First-principles data

- V3RuRh4 [Amm2], neutral Ru vacancy, 32-atom cell: r2SCAN mean outward shift of the defect site's first shell of neighbours -0.024 Å, largest shift of a host atom 0.124 Å
- orthorhombic Ti$_{5}$Ta$_{2}$Pd [Fmm2], neutral Ta vacancy, simulation box of 32 atoms: r2SCAN mean outward shift of the defect site's first shell of neighbours -0.025 Å, largest shift of a host atom 0.346 Å
- defect chalcopyrite CdAl2S4 [I-4], neutral Cd vacancy, 35-atom cell: PBEsol mean outward shift of the defect site's first shell of neighbours -0.224 Å, largest shift of a host atom 0.259 Å
- monoclinic TaPd$_{7}$ [C2/m], neutral Pd vacancy (next to 8 Pd and 4 Ta), simulation box of 32 atoms: r2SCAN mean outward shift of the defect site's first shell of neighbours -0.059 Å, largest shift of a host atom 0.084 Å
- trigonal Y$_{3}$CuAl$_{3}$Ge$_{2}$ [P31m], neutral Al vacancy, simulation box of 27 atoms: r2SCAN mean outward shift of the defect site's first shell of neighbours 0.062 Å, largest shift of a host atom 0.128 Å
- tetragonal InAl$_{3}$As$_{2}$Sb$_{2}$ [P-4m2], neutral Al vacancy (next to 2 As and 2 Sb), simulation box of 32 atoms: r2SCAN mean outward shift of the defect site's first shell of neighbours -0.165 Å, largest shift of a host atom 0.207 Å
- Ru2FeAl [P4/mmm], neutral Fe vacancy, 32-atom cell: r2SCAN mean outward shift of the defect site's first shell of neighbours -0.004 Å, largest shift of a host atom 0.044 Å
- tetragonal La$_{2}$Ir$_{4}$CuGa$_{3}$ [P-4m2], neutral Ga on the Ir site (site 1 of 3), simulation box of 30 atoms: r2SCAN mean outward shift of the defect site's first shell of neighbours 0.066 Å, largest shift of a host atom 0.105 Å